Calculated properties

LDA gives Mg substituting for In (site 1 of 2) in Sc12In3Sn (P4/mmm) (1 in 6) a density of states N(E) averaged over approximately E_F ± 0.4 eV of 1.507 states/eV per atom.